Simulation summary

crystal; case; functional; remark; charge state of lowest formation energy over the whole Si band gap [e]
S-substituted N dangling bond (two Si neighbours) near the Si3N4/Si(001) interface; within non-crystalline Si3N4, 0.4 Å from interface no. 1; HISS; "one site in one model; shallow levels aren't counted; its depth differs with its charge"; 0.00
interstitial O near the SiO2/Si(111) interface; 0.7 Å into the Si from interface 2, bonded to 2 Si at charge 0, bonded to 2 Si at charge -2; HISS; "one site in one model; shallow levels aren't counted; the defect moves or rebonds away from this site"; 0.00